## reaction HCOOH* → CHOH* + O* on Ru(0001) precovered with 1.3 COD per nm², 1.59 nm² cell, cod: 1,5-cyclooctadiene
harmonic transition-state theory on rev-vdW-DF2 results
remark: this method missed its lab check on clean surfaces' barriers; an adsorbed state may be short-lived
base-10 logarithm of the per-site reverse rate constant in s⁻¹ at 300 °C and unit coverages: 3.2

## reaction NiCl* → Ni* + Cl* on Ni-terminated δ-Ni2Si(100) (axes b < a < c) precovered with 15.3 Si per nm², 1.05 nm² surface supercell
harmonic transition-state theory on rev-vdW-DF2 results
remark: this method missed its lab check on clean surfaces' barriers; the barrier may be far too high, as the path may not begin at the reactant's lowest pose
base-10 logarithm of the per-site reverse rate constant in s⁻¹ at 300 °C and unit coverages: 5.0

## Cl abstraction from adsorbed Al(CH3CH(CH2)CH3)3Cl, yielding Al(CH3CH(CH2)CH3)3* + Cl*, on the Al/Cu-terminated (001) face of η2-CuAl (axes b < c < a)
harmonic transition-state theory on optB88-vdW//rev-vdW-DF2 results
remark: the same calculation in rev-vdW-DF2 missed its lab check on barriers; a pose with a barely broken bond is lower
base-10 logarithm of the per-site reverse rate constant in s⁻¹ at 300 °C and unit coverages: 6.9

## CO2 dissociation to CO + O on Ir(111) with 7.8 preadsorbed CO per nm², 1.03 nm² surface supercell
harmonic transition-state theory on RPBE//rev-vdW-DF2 results
remark: the layer rearranges into a higher form than its reference, and a lower one may exist
base-10 logarithm of the per-site reverse rate constant in s⁻¹ at 300 °C and unit coverages: 4.0
log10 of the reactive sticking probability at 300 °C, assuming no blocking by the layer: -20.7

## reaction Rh(acac)(cod)* → Rh(CH3C(O)CHC(CH2)O)(cod)* + H* on Rh(100), acac: acetylacetonate, cod: 1,5-cyclooctadiene
harmonic transition-state theory on optB88-vdW//rev-vdW-DF2 results
remark: the same calculation in rev-vdW-DF2 missed its lab check on barriers; a bond is so stretched that an adsorbate may be little more than its pieces
base-10 logarithm of the per-site reverse rate constant in s⁻¹ at 300 °C and unit coverages: 3.8

## surface reaction HI* + O* → OH* + I* on the Al-terminated NiAl(100) surface
harmonic transition-state theory on rev-vdW-DF2 results
remark: this method missed its lab check on barriers; probably too high; no saddle, as the path falls straight to the products
base-10 logarithm of the per-site reverse rate constant in s⁻¹ at 300 °C and unit coverages: -2.2

## reaction Zr(C2H5)Cp2Cl* + H* → ZrCp2Cl* + C2H6* on Al-terminated D023-ZrAl3(110)
harmonic transition-state theory on r²SCAN+rVV10//rev-vdW-DF2 results
remark: the same calculation in rev-vdW-DF2 missed its lab check on barriers
base-10 logarithm of the per-site reverse rate constant in s⁻¹ at 300 °C and unit coverages: -2.4

## reaction Ni(cyclo[C(CHCH3)CHCHCHCH])* → Ni* + cyclo[C(CHCH3)CHCHCHCH]* on Ni/Si-terminated NiSi(010) (axes b < a < c)
harmonic transition-state theory on RPBE//rev-vdW-DF2 results
remark: the barrier may be far too high, as the path may not begin at the reactant's lowest pose; the path may not begin at the reactant's pose
base-10 logarithm of the per-site reverse rate constant in s⁻¹ at 300 °C and unit coverages: 2.6

## elementary step SiHCl3(ads) → SiHCl2(ads) + Cl(ads) on CsCl-structured RuSi(110) terminated by both Ru and Si, at Ru precoverage of 16.5 nm⁻², 0.97 nm² surface supercell
harmonic transition-state theory on rev-vdW-DF2 results
remark: this method missed its lab check on clean surfaces' barriers; the surface itself rearranges; the program warned about an electronic state; an adsorbed state may be short-lived; the saddle is mainly another motion than the bond's breaking; further bonds break past the saddle
base-10 logarithm of the per-site reverse rate constant in s⁻¹ at 300 °C and unit coverages: -10.7

## the reaction SiH3CH3* → CH3* + SiH3* on Si-terminated NbSi2(10-12) precovered with 3.9 N(CH3)2 per nm², 1.53 nm² cell
harmonic transition-state theory on rev-vdW-DF2 results
remark: this method missed its lab check on clean surfaces' barriers; the surface itself rearranges; the layer rearranges into a higher form than its reference, and a lower one may exist
base-10 logarithm of the per-site reverse rate constant in s⁻¹ at 300 °C and unit coverages: -6.0
log10 of the reactive sticking probability at 300 °C, assuming no blocking by the layer: -20.1

## the reaction HF* → F* + H* on Si-terminated Mo3Si(110) precovered with 17.7 F per nm², 1.35 nm² cell
harmonic transition-state theory on rev-vdW-DF2 results
remark: this method missed its lab check on clean surfaces' barriers; the surface itself rearranges; the layer rearranges into a higher form than its reference, and a lower one may exist; the barrier may be too high, as the path starts above the reactants' lowest state
base-10 logarithm of the per-site reverse rate constant in s⁻¹ at 300 °C and unit coverages: -0.6

## reaction MoH2Cp2* + O* → MoH2(Cp)* + cyclo[CH(O)CHCHCHCH]* on Mo(321)
harmonic transition-state theory on rev-vdW-DF2 results
remark: this method missed its lab check on barriers; the path's real top is probably higher; only an estimate, as no saddle converged
base-10 logarithm of the per-site reverse rate constant in s⁻¹ at 300 °C and unit coverages: -4.5

## reaction SiI* + H* → HI* + Si* on Si-terminated NiSi2(111) precovered with 15.6 Si per nm², 1.15 nm² surface supercell
harmonic transition-state theory on RPBE//rev-vdW-DF2 results
remark: an adsorbed state may be short-lived; the surface itself rearranges; no saddle, and the path may rise further
base-10 logarithm of the per-site reverse rate constant in s⁻¹ at 300 °C and unit coverages: 9.5

## the reaction IrCp(CO)2* → Ir(cyclo[CCHCHCHCH])(CO)2* + H* on Si-terminated IrSi(011) (axes b < a < c)
harmonic transition-state theory on optB88-vdW//rev-vdW-DF2 results
remark: the same calculation in rev-vdW-DF2 missed its lab check on barriers; an adsorbate's ring lies on the surface, and has nearly left its metal
base-10 logarithm of the per-site reverse rate constant in s⁻¹ at 300 °C and unit coverages: 2.9

## dissociation of adsorbed SiI3N(CH3)2 to adsorbed N(CH3)2 and SiI3 on Sc/Si-terminated ScSi(010) (c < a < b setting)
harmonic transition-state theory on RPBE//rev-vdW-DF2 results
remark: it probably has a faster way to split; only an estimate, as no saddle converged; a reactant or product has no intact minimum
base-10 logarithm of the per-site reverse rate constant in s⁻¹ at 300 °C and unit coverages: -8.4

## SiH4* → SiH3* + H* step on Si-terminated t-MoSi2(112) at a C6H6 precoverage of 1.8 nm⁻², 1.65 nm² surface supercell
harmonic transition-state theory on rev-vdW-DF2 results
remark: this method missed its lab check on clean surfaces' barriers; an adsorbed state may be short-lived
base-10 logarithm of the per-site reverse rate constant in s⁻¹ at 300 °C and unit coverages: 3.7

## transformation of surface-bound Hf(NH3)Br3 into surface-bound Hf(HBr)(NH2)Br2 on the hafnium/nitrogen-terminated (100) face of HfN
harmonic transition-state theory on RPBE//rev-vdW-DF2 results
remark: a structure isn't fully relaxed; a bond is so stretched that an adsorbate may be little more than its pieces
decadic logarithm of the backward rate coefficient in s⁻¹ at 300 °C: 8.7

## reaction Al(CH3)* → Al* + CH3* on Al-terminated Al3Ta(110) precovered with 17.2 Al per nm², 1.4 nm² surface supercell
harmonic transition-state theory on optB88-vdW//rev-vdW-DF2 results
remark: the same calculation in rev-vdW-DF2 missed its lab check on clean surfaces' barriers; the surface itself rearranges; the saddle has no imaginary mode on a rigid slab
base-10 logarithm of the per-site reverse rate constant in s⁻¹ at 300 °C and unit coverages: 9.3

## the reaction Si3H8* → SiH3SiH2* + SiH3* on Si-terminated MnP-type RhSi(011) (axes b < a < c) precovered with 4.4 PF3 per nm², 1.58 nm² cell
harmonic transition-state theory on rev-vdW-DF2 results
remark: this method missed its lab check on clean surfaces' barriers; an adsorbed state may be short-lived; only an estimate, as no saddle converged
base-10 logarithm of the per-site reverse rate constant in s⁻¹ at 300 °C and unit coverages: 4.6

## reaction SiHCl3* → SiHCl2* + Cl* on Si-terminated TaSi2(10-12) precovered with 3.9 N(CH3)2 per nm², 1.53 nm² surface supercell
harmonic transition-state theory on r²SCAN+rVV10//rev-vdW-DF2 results
remark: the same calculation in rev-vdW-DF2 missed its lab check on clean surfaces' barriers; the layer rearranges into a higher form than its reference, and a lower one may exist; the barrier may be too low, as DFT didn't follow the whole path
base-10 logarithm of the per-site reverse rate constant in s⁻¹ at 300 °C and unit coverages: 1.0

## reaction CH3C* → CH3* + C* on Si-terminated HfSi(210) (axes b < c < a)
harmonic transition-state theory on r²SCAN+rVV10//rev-vdW-DF2 results
remark: the same calculation in rev-vdW-DF2 missed its lab check on barriers; the surface itself rearranges
base-10 logarithm of the per-site reverse rate constant in s⁻¹ at 300 °C and unit coverages: 4.2

## reaction CCHCHCHCC* → CCHCHCHC* + C* on Si-terminated TiSi(210) (axes b < c < a)
harmonic transition-state theory on RPBE//rev-vdW-DF2 results
remark: the surface itself rearranges
base-10 logarithm of the per-site reverse rate constant in s⁻¹ at 300 °C and unit coverages: 9.0

## reaction Ti(N(CH3)2)2Cl2* → Ti(N(CH3)2)Cl2* + N(CH3)2* on Si-terminated C49-TiSi2(021) (axes a < c < b)
harmonic transition-state theory on RPBE//rev-vdW-DF2 results
base-10 logarithm of the per-site reverse rate constant in s⁻¹ at 300 °C and unit coverages: 4.1
base-10 logarithm of the reactive sticking coefficient at 300 °C: -15.3

## elementary step Pt(cyclo[C(CH2)CHCHCHCH])(CH3)3(ads) → Pt(CH3)3(ads) + cyclo[C(CH2)CHCHCHCH](ads) on the Pt(111) surface
harmonic transition-state theory on rev-vdW-DF2 results
remark: this method missed its lab check on barriers
base-10 logarithm of the per-site reverse rate constant in s⁻¹ at 300 °C and unit coverages: -0.4